{"compound": "KPbAs", "space_group": "P63mc, #186", "method": "r2SCAN+rVV10", "electron mass (in the ab plane) [m_e]": 0.21, "electron mass (along c) [m_e]": 0.46}
{"compound": "SrSn2I6", "space_group": "C2/m, #12", "method": "r2SCAN+rVV10", "electron mass (along b) [m_e]": 0.26, "electron mass (at 12° from the normal to the ab plane) [m_e]": 1.1, "electron mass (at 12° from a) [m_e]": 4.1}
{"compound": "Na3LiTi2F12", "space_group": "P-421c", "method": "DFT-r2SCAN", "electron mass (along c) [m_e]": 49}
{"compound": "Rb2V3F8", "space_group": "C2/m, #12", "method": "r2SCAN+U", "electron mass (along b) [m_e]": 0.57, "electron mass (at 6° from c) [m_e]": 0.59, "electron mass (at 6° from the normal to the bc plane) [m_e]": 0.66}
{"compound": "CsRbAgSb", "space_group": "Ama2, #40", "method": "r2SCAN+rVV10", "electron mass (along a) [m_e]": 0.41, "electron mass (along c) [m_e]": 0.62, "electron mass (along b) [m_e]": 1.0}
{"compound": "HgMn3Cl8", "space_group": "R-3m, #166", "method": "r2SCAN+U+rVV10", "electron mass (in the ab plane) [m_e]": 0.45, "electron mass (along c) [m_e]": 0.83}
{"compound": "Na2Ca3NpS6", "space_group": "C2/m, #12", "method": "DFT-r2SCAN", "electron mass (at 5° from [101]) [m_e]": 2.5, "electron mass (along b) [m_e]": 16, "electron mass (at 4° from [10−1]) [m_e]": 40}
{"compound": "KNaZnP2O7", "space_group": "P21/c, #14", "method": "DFT-r2SCAN", "electron mass (at 7° from the normal to the bc plane) [m_e]": 0.49, "electron mass (at 7° from c) [m_e]": 0.55, "electron mass (along b) [m_e]": 0.57}
{"compound": "Mg2PSe", "space_group": "Cmmm", "method": "DFT-r2SCAN", "electron mass (along c) [m_e]": 0.20, "electron mass (along b) [m_e]": 0.33, "electron mass (along a) [m_e]": 0.58}
{"compound": "YAuTe2", "space_group": "Cm, #8", "method": "r2SCAN+rVV10", "electron mass (along b) [m_e]": 0.20, "electron mass (at 6° from the normal to the ab plane) [m_e]": 1.0, "electron mass (at 6° from a) [m_e]": 2.9}
{"compound": "CaFeF6", "space_group": "P-1, #2", "method": "r2SCAN+U", "electron mass (at 20° from [1−1−1]) [m_e]": 8.3, "electron mass (at 18° from [101]) [m_e]": 13, "electron mass (along [11−1]) [m_e]": 34}
{"compound": "OsSe2 (osmium diselenide)", "space_group": "C2/m, #12", "method": "r2SCAN+rVV10", "electron mass (at 21° from [10−1]) [m_e]": 0.75, "electron mass (along b) [m_e]": 0.79, "electron mass (at 20° from [101]) [m_e]": 5.1}
{"compound": "CdZnTeSe", "space_group": "R3m, #160", "method": "r2SCAN+rVV10", "electron mass (in the ab plane) [m_e]": 0.097, "electron mass (along c) [m_e]": 0.14}
{"compound": "Na4FeH6", "space_group": "P4/mnc", "method": "DFT-r2SCAN", "electron mass (in the ab plane) [m_e]": 0.88, "electron mass (along c) [m_e]": 1.5}
{"compound": "AgHfO(AsO4)", "space_group": "C2/c, #15", "method": "DFT-r2SCAN", "electron mass (along b) [m_e]": 0.37, "electron mass (at 12° from the normal to the bc plane) [m_e]": 0.46, "electron mass (at 12° from c) [m_e]": 0.59}
{"compound": "Ba4MnGa2S6F4", "space_group": "Cmce, #64", "method": "DFT-r2SCAN", "electron mass (along c) [m_e]": 2.0, "electron mass (along b) [m_e]": 14}